Ca2Mg2CuSe5 [Imm2]
functional: r2SCAN
remark: doubtful: the cell and its end members may not have kept one structure
mixing enthalpy with respect to Immm Mg4CuSe5 and Immm Ca4CuSe5: 30.71 meV atom⁻¹